We ran r²SCAN on HSE06 geometries on substitutional Mg paired with H at an interstitial site in cubic diamond (C) (charge +1, spin 1, about C3v symmetry, nucleus: C with 4 C at 1.52 to 1.55 Å, 2.28 Å from the atom with the most spin, mean of 6 alike) (remark: in a test radical the isotropic part was over 25% off the all-electron value) and found that its isotropic ¹³C hyperfine coupling a is 14.4 MHz and its axial ¹³C hyperfine coupling b (A∥ = a + 2b) is 2.86 MHz.